DFT results

According to r²SCAN, tetragonal Zr3Pd2In in P4/mmm has a spectral width of the hyperbolic regime of 0.00 eV and a mean imaginary part of the interband dielectric function from 800 to 2500 nm of 44.
According to r²SCAN shifted to the HSE06 gap, K3Tl3ZnF8 in R-3m has an ordinary refractive index at 589 nm of 1.72 and a refractive index nc at 589 nm of 1.68.